Calculated properties

Compound & Space group & System & Theory & E$_f$ [eV] \\
\hline
trigonal AsGaIn$_2$P$_2$ & P3m1, No. 156 & neutral indium monovacancy (V$_\text{In}$) (next to 4 P), 24-atom cell, from the pure elements & SevenNet-0 (machine-learned potential) & 2.6 \\